vdW-DF-cx predicts that Cu₆NbTi₅ (No. 71) (on the lattice of Ti5NbIr6) has a N(E) within ~0.4 eV of E_F of 1.086 states/eV per atom.
HSE06 hybrid DFT predicts that Co5AlCu (I4mm) (on the lattice of Co5NiCu) has a net spin moment of 1.25 μB per atom.
DFT-LDA gives CuMgO₂ (No. 107) an average volume per atom of 12.6 A^3/atom.
r2SCAN meta-GGA gives NiCaF₆ (No. 148) (+2.4% biaxial strain in the (11-20) plane) a strong-absorption edge at α = 10 × 10⁴ cm⁻¹ of 2.874 eV, an optical reflectivity at a wavelength of 589 nm of 12.06 %, a refractive index at 589 nm of 2.064, an absorption index k at 589 nm of 0.002, a refractive index at 193 nm of 0.036 and an absorption index k at 193 nm of 0.310.
r2SCAN meta-GGA predicts that AlPtLaGe (No. 63) (-1% uniaxial strain along [010]) has an a-axis length of 4.354 angstrom, a unit cell dimension b of 17.80 angstrom, a unit cell dimension c of 4.338 angstrom, a crystal density of 8.566 g/cm^3, a mean distance to the closest neighbouring atom of 2.678 angstrom and a minimum distance from Ge to its nearest neighbors of 2.454 angstrom.
PBEsol+SOC gives InCoFe (No. 107) a net spin moment of 1.31 μB per atom.
r²SCAN+rVV10 predicts that C₇H₈S (No. 4) has a m_h* (harmonic average over directions) of 4.997 m_e.
r2SCAN meta-GGA gives SnGe₁₂Si (No. 160) an average volume per atom of 23.5 A^3/atom.